Computed values

δ′-niobium nitride (P6₃/mmc, hexagonal) by revTPSS → mean density of states in a window of roughly ±0.2 eV centred on EF 0.208 states/eV per atom, mean Fermi speed 4.357 10⁵ m/s
OsB (P-6m2) by TM → mean density of states in a window of roughly ±0.2 eV centred on EF 0.258 states/eV per atom, mean Fermi speed 7.499 10⁵ m/s